Calculated properties

Q: What does DFT (PBEsol) give for the band of the O-H stretch of weakly hydrogen-bonded OH bonded to Si (one mode per cell) at the reacting site before the step O-SiMe3* + MgCp2 → O-Mg(C5H5)* + Si(C5H5)Me3 (earlier: SiMe3(NMe2) binds at O-H and loses NMe2 as HNMe2) on (101) surface of α-cristobalite SiO2 with 4.9 Q³ silanols/nm² (1.6 nm² cell) (remark: not checked against measurements; rough, from few k-points)?
A: The infrared intensity per cell, sum of the two in-plane polarizations is 420 km/mol.